{"compound": "CoRbO2", "space_group": "No. 84", "method": "r²SCAN+U", "ρ [g/cm³]": 4.21, "decomposition energy ΔE_d (compound minus competing phases) [meV/atom]": 81, "lab value": "CoRbO2 (orthorhombic, Pbca): density 4.46 g/cm³ (powder, directly measured, not X-ray density)"}
{"compound": "SiICl", "space_group": "P-1", "method": "rev-vdW-DF2", "ρ [g/cm³]": 3.36, "decomposition energy ΔE_d (compound minus competing phases) [meV/atom]": 242}
{"compound": "Y2Be2S", "space_group": "R-3m", "method": "r2SCAN", "ρ [g/cm³]": 4.05, "E_coh per atom [eV atom⁻¹]": 4.71, "N(E_F) [per eV per atom]": 0.786}
{"compound": "ZrTa2O6", "space_group": "P42/mnm", "method": "r2SCAN", "ρ [g/cm³]": 8.35, "E_coh per atom [eV atom⁻¹]": 7.36}
{"compound": "Ti3Re3GeSi2", "space_group": "P-62m", "method": "r2SCAN", "ρ [g/cm³]": 10.50, "decomposition energy ΔE_d (compound minus competing phases) [meV/atom]": 70, "E_coh per atom [eV atom⁻¹]": 6.17, "N(E_F) [per eV per atom]": 0.19}
{"compound": "CsInGa2", "space_group": "Imm2", "method": "r2SCAN", "ρ [g/cm³]": 5.48, "decomposition energy ΔE_d (compound minus competing phases) [meV/atom]": 4, "E_coh per atom [eV atom⁻¹]": 2.43}
{"compound": "KTa(PO4)2", "space_group": "C2/m", "method": "r2SCAN", "ρ [g/cm³]": 3.68, "decomposition energy ΔE_d (compound minus competing phases) [meV/atom]": 21, "E_coh per atom [eV atom⁻¹]": 5.84}
{"compound": "SnTi3C", "space_group": "No. 221", "method": "r2SCAN", "ρ [g/cm³]": 6.02, "E_coh per atom [eV atom⁻¹]": 5.63, "N(E_F) [per eV per atom]": 0.88}